Computed values

SiSn(001) surface (P4322), H-terminated 8.9 Å slab | GW (G₀W₀@r2SCAN) | calculated minimum vertical band gap: 2.250 eV
TaCuZn2, (110) film, approximately 8 Å thick, with Co on the outermost Cu sites | PBEsol+DMFT | largest long-lived d-shell local moment in the paramagnetic state: 0.960 Bohr magnetons | largest equal-time local magnetic moment of any d shell: 1.515 Bohr magnetons | quasiparticle mass enhancement: 2.400
La2AgCu(100) surface (Pmn21), 9.4 Å thick film | HISS+SOC | workfunction: 3.1 eV
GaAl3B2As6 (P3m1), Si_As (site 3 of 6), sublattice concentration 1/24 | PBEsol | energy of substitution: 1.8 eV
TiMnIrGe (F-43m) | PBEsol | volume per atom: 13 Å3/atom
HfTiVSe6, neutral Vac_Se (next to 2 Hf and 1 Ti) in a sheet, 27-atom cell, chemical potentials of the pure elements | PBEsol | formation energy E_f: 2.0 eV
double perovskite LiLa2ReO6, neutral Li_La, 40-atom cell, chemical potentials of the pure elements | r2SCAN (remark: doubtful) | formation energy E_f: 4.1 eV
CsMnF4 (P4/n), neutral V_F (3-fold site), 24-atom cell, chemical potentials of the pure elements | r2SCAN+rVV10 | formation energy E_f: 3.8 eV
CrSi (P4/nmm), (110) surface, 10.6 Å film | r2SCAN | mean density of states in a window of roughly ±0.2 eV centred on E_F: 0.548 states/eV per atom
AlGeTe3, neutral V_Al in a sheet, 40-atom supercell | HSE06 | maximum local spin moment: 0.249 Bohr magnetons
cubic Laves phase TaCr2, Bi_Ta, sublattice concentration 1/8 | r2SCAN | energy of substitution: 2.5 eV
Hf2Co12Si7 (P-6) | HSE06 | calculated HOMO-LUMO gap: 0.000 eV
HfTi2SiO8(100) surface (Imm2), 9.6 Å thick film | WC | ionization energy: 7.4 eV
ScTiCu4Al2 (Fddd), neutral Ti_Al, 32-atom supercell | HSE06 | mean density of states in a window of roughly ±0.4 eV centred on E_F: 0.323 states/eV per atom
SrPdRhGe2 (P4/nmm), neutral V_Sr, 30-atom cell, chemical potentials of the pure elements | r2SCAN | formation energy E_f: 3.6 eV
LaRuRhSiP (C2) | MACE-MPA-0 (machine-learned potential) | formation energy referenced to the I4mm phases of LaRu2SiP and LaRh2SiP: -15.43 meV/atom
Ac2Cd2AsPO2 (Imma) | rSCAN (remark: doubtful: it includes the strain energy of another functional's geometry) | formation energy referenced to the P4/nmm phases of AcCdPO and AcCdAsO: 1.531 meV/atom
B2PSb(11-20) surface (R3m), 6.9 Å thick film | HSE06 | ionization energy: 5.5 eV
TiPd2In(10-10) surface (P63/mmc), 3.8 Å thick film | r2SCAN+SOC | mean density of states in a window of roughly ±0.2 eV centred on E_F: 1.276 states/eV per atom
SrMn2Sb2 (P-3m1), Ge_Sb, sublattice concentration 1/12 | r2SCAN+rVV10 (remark: doubtful) | total spin moment per cell: 0.111 Bohr magnetons | maximum local spin moment: 4.344 Bohr magnetons
Zr4MoIn3 (P4/mmm), neutral Zr_Mo, 32-atom cell, chemical potentials of the pure elements | PBEsol | formation energy E_f: 0.6 eV
LaIn3Bi2(001) surface (C2/c), 4.6 Å thick film | PBEsol | workfunction: 4.2 eV
Ra2MgSb2 (Ibam), neutral Sb_i, 30-atom cell, chemical potentials of the pure elements | TPSS (remark: doubtful: it includes the strain energy of another functional's geometry) | formation energy E_f: 1.7 eV
Lu3ScH4O4Se4 (Cm) | r2SCAN | volume per atom: 16 Å3/atom
LiBa2AlS4(001) surface (P21/m), 15.6 Å thick film | HSE06 | ionization energy: 4.7 eV
PdPtGe (I-4m2), Co_Pt, with 12.5% cobalt | r2SCAN | unit-cell parameter a: 4.124 angstrom | lattice parameter c: 5.724 angstrom | avg. dopant–NN distance (10 neighbors): 2.703 angstrom | relative change in mean atomic volume: -1.631 %
NbWS4 (Cm), V substituting for Nb (site 1 of 2), 1 in 6 | HISS | total spin moment per cell: 5.887 Bohr magnetons | maximum local spin moment: 1.722 Bohr magnetons
Co3Pt (I4/mmm), (100) surface, 5.4 Å film | HSE06 (remark: doubtful: the cells may be in different spin or electronic states, so their differences needn't come from the stated change) | workfunction: 4.4 eV
LuSeO3F(010) surface (P21/m), 3.4 Å thick film | r2SCAN+D4 (remark: doubtful: it includes the strain energy of another functional's geometry) | surface energy σ: 0.7 J m-2
Rb2KAt3 (P-3m1) | PET-MAD-S 1.6 (machine-learned potential) | formation enthalpy: -1.6 eV atom⁻¹
YIrAl4Si2 (P4/mmm) | MS-PBEl | mean density of states in a window of roughly ±0.4 eV centred on E_F: 0.303 states/eV per atom
Sr2Zn4AlSn3 (P-4m2), Y substituting for Sr, 1 in 8 | r2SCAN | energy of substitution: 0.4 eV